vdW-DF-cx gives TiNb2 (space group P63/mmc) a density of states within about 0.4 eV of the Fermi level of 1.198 states/eV per atom and a highest zone-centre vibration of the computed cell of 284.0 cm⁻¹.